| compound | space group | system | theory | remark | result |
|---|---|---|---|---|---|
| ordered AlSb0.5As0.5 | P-4m2, #115 | erbium substituting for aluminum, ordered compound, μi set to the pure elements | rev-vdW-DF2 with HSE06 band edges | the guest's 4f shell is frozen; not checked against measurements | formation energy ΔEf with the Fermi level at the center of the bandgap 0.01 eV; lowest-formation-energy charge state at midgap 0.00 e |
| an O vacancy in amorphous In-Ga oxide (In:Ga = 1:1) | - | 32 sampled sites that can trap electrons, Fermi level at the conduction band minimum | HISS | a learned potential made the glass; not checked against measurements | sites stable in the +2 charge state, as a share of all sites 56 %; sites stable in the 0 charge state, as a share of all sites 44 % |
| amorphous In-Ga-Zn oxide (In:Ga:Zn = 3:1:1) | - | O atom (neighbours Ga at 1.87 Å (which has 4 O), In at 2.04 Å (5 O), In at 2.04 Å (4 O); 2.4 Å from the defect) at an O vacancy holding one H (charge +1; as H on metal; the missing O was bonded to 4 In; nearest metals In at 2.1 Å, In at 2.3 Å, In at 2.3 Å, In at 2.5 Å and In at 3.1 Å) | HSE06 ΔSCF on r2SCAN geometries | not checked against measurements; a learned potential made the glass; without the cell's charged background, about 0.2 eV higher per unit of positive charge | O 1s BE shift vs. mean O BE of the defect-free film 0.38 eV |
| SiMe2Cl2 adsorbed on bare monoclinic HfO2(-111) | - | coverage 0.76 per nm², intact | r2SCAN+rVV10 | at best metastable, as a reacted form is lower in r2SCAN+rVV10 | closest bonding distance of adsorbate Cl to surface Hf 2.94 Å; largest change in Si–Cl bond distance upon adsorption 0.028 Å |
| hexagonal gallium nitride | - | complex of aluminum substituting for gallium and a nitrogen self-interstitial, charge +2, C1 symmetry, local vibrational mode: the 4th highest of 8, in a phonon gap | r2SCAN | - | fractional contribution to the mode kinetic energy from a N atom in the neighbourhood of the defect 0.29; fraction of the mode's kinetic energy localized on the defect's Al atom 0.19; fraction of the mode's kinetic energy localized on the defect's N atom 0.09; mode kinetic energy fraction on N at 1.18 Å from the defect's N 0.07; modal KE fraction (N neighbour, 1.86 Å from defect Al) 0.06; modal KE fraction (N neighbour, 1.85 Å from defect Al) 0.05 |
| gaseous AsH(NEtMe)2 | - | name: bis(ethylmethylamino)arsine | B2GP-PLYP-D3(BJ)//ωB97X-D3(BJ) | not checked against measurements | vertical ionization energy 7.57 eV; adiabatic ionization potential 7.22 eV |
| diamond cubic silicon | Fd-3m, #227 | complex of substitutional aluminum and substitutional tellurium, charge 0, spin 1/2, about C3v symmetry, nucleus: Si with 4 Si at 2.36 Å, 4.49 Å from the atom with the most spin, mean of 3 alike | PBEsol on HSE06 geometries | the cell is far too small for this state | Voronoi spin population of the atom 0.004 electrons |
| wurtzite Zn0.67Mg0.33O(0001) film sandwiched between two W(110) electrodes under short-circuit boundary conditions | - | 8-cation-plane film, ordering with zigzag chains of the rarer cation, bcc W electrodes strained to the film lattice, single-domain polarization | r2SCAN+rVV10 | the same calculation in HSE06 missed its lab check; the electrode is strained by up to 5.7%; an interface reacted; carriers spilled into the film in r2SCAN+rVV10, so barriers and fields reflect a pinned band edge, not the interface | electron barrier Φe at the interface with negative bound polarization charge -0.70 eV; EC − EF at the interface that the polarisation points towards 0.00 eV; p-type SBH (polarization away from the interface) 2.84 eV; Φp (P pointing toward the interface) 2.14 eV |
| aqueous [Pd(C2HO4)(H2O)3]⁺ | - | square planar, singlet, ligand bound by 1 carboxyl O, protonated at carboxyl O; ligand, in any protonation state: oxalate | ωB97M-V/SMD//B3LYP-D4 with no outer waters | - | ε_HOMO -10.679 eV; LUMO energy (may be a diffuse state) -0.877 eV; continuum solvation free energy ΔG_solv -398.2 kJ mol⁻¹; dipole moment about the center of mass 19.69 D |
| amorphous gallium zinc oxide with an atomic Ga:Zn ratio of 5:1 | - | Ga atom (neighbours O at 1.84, 1.89, 1.92, 2.06 and 2.09 Å; nearest metal Ga at 2.88 Å; 2.98 Å from the defect) at an O vacancy (charge +1; the missing O was bonded to 4 Ga; nearest metals Ga at 1.8 Å, Ga at 2.0 Å, Ga at 2.2 Å, Ga at 2.4 Å and Ga at 3.0 Å) | LAK on r2SCAN geometries | a learned potential made the glass; this form is never the stable one in HSE06 | Ns↑ − Ns↓ in the atom's PAW sphere 0.006 electrons; p-projected spin density integrated over the atomic PAW sphere 0.005 electrons; on-site d spin population (PAW sphere) 0.001 electrons |
| H-terminated Ge(001)-(2×1) | - | neutral Pb atom on Ge's site, cell cross-section 1.28 nm² parallel to the surface | rev-vdW-DF2//r2SCAN+rVV10 | r2SCAN+rVV10 missed its lab check | segregation energy to the first (top) atomic layer from the 9th (negative = energetically favored) -0.07 eV; E(layer 2) − E(layer 9) -0.17 eV; ΔE_seg (L9 → L3, trough site between dimer rows), <0 favourable -0.24 eV; ΔE_seg (L9 → L3, sub-dimer-row site), <0 favourable 0.08 eV; segregation energy from the ninth to the fourth atomic layer (between the dimer rows), negative if favourable -0.16 eV; segregation energy from the ninth to the fourth atomic layer (under a dimer row), negative if favourable 0.14 eV |
| diamond(100)-(2×1), with one H on each dimer atom | - | recoil ejection of H from the surface, 1.01 nm² slab at 0 K, outermost H launched along the outward normal, 1 bond to substrate C | r2SCAN | on a coarse k-mesh that may miss the band edges | calculated slab band gap before the recoil 4.39 eV |
| reaction Ru(cymene)(tmm)* → Ru(cyclo[C(CH(CH3)2)CHCHC(CH2)CHCH])(tmm)* + H* on Ru(0001) precovered with 1.9 tmm per nm² | - | 1.59 nm² cell, cymene: p-cymene, tmm: trimethylenemethane | optB88-vdW//rev-vdW-DF2 | the same calculation in rev-vdW-DF2 missed its lab check on clean surfaces' barriers; the barrier may be too high, as the path starts above the reactants' lowest state; it binds differently on the clean surface | difference in gas-referenced transition-state energy between the covered and clean surfaces (covered − clean) 1.16 eV |
| GaAs (F-43m) with Mn on 3.12% of the Ga sites (6.9×10²⁰ cm⁻³) | - | periodic array of neutral dopants, at the undoped r2SCAN lattice, site symmetry -43m, no spin-orbit coupling | TASK on r2SCAN geometries | the same calculation in HSE06 missed its lab check | calculated change in Eg on adding as many holes to the undoped host in jellium 0.009 eV; absorption-edge blueshift for the pristine host with as many holes and a uniform compensating background 0.429 eV; optical effective mass of the undoped host with the same number of holes in a jellium background 0.402 m0; bare plasma frequency ωp of the pristine host at equal hole density in a uniform neutralising background 1.54 eV |
| bare Rh(111) | - | ordered monolayer of the amine C8H19N (R-NH2 → RNH2*, R = octyl), 4.02 molecules per nm², 1 per cell | rev-vdW-DF2 | not checked against measurements | reaction energy per molecule relative to the uncoated surface and gas-phase molecules (negative = favorable) -1.71 eV; reaction energy per unit area relative to the uncoated surface and gas-phase molecules (negative = favorable) -6.9 eV/nm²; WF of the uncoated surface 5.46 eV |
| zinc-blende cadmium telluride | - | complex of chlorine substituting for tellurium and a cadmium-site vacancy, ground-state structure at each charge state q | r2SCAN | not checked against measurements | defect relaxation volume in charge state +1 at EF = E_VBM -8.1 Å³; relaxation volume ΔV_rel of the +1 charge state, Fermi energy at the conduction band edge 4.6 Å³; minimum dE_f/dε over defect orientations for biaxial tensile strain in the (001) plane, q = +1, EF at the VBM -11 meV/%; (dE_f/dε_∥)_max over orientations, (001) biaxial strain, tension positive, q = +1, EF = E_VBM 62 meV/%; dE_f/dε for uniaxial stress ∥ [110] (ε > 0 in tension, q = +1, EF = E_VBM, min. over orientations) -9 meV/%; maximum strain derivative of the defect formation energy over orientations, uniaxial tension along [110], charge state +1, Fermi level at the VBM 57 meV/% |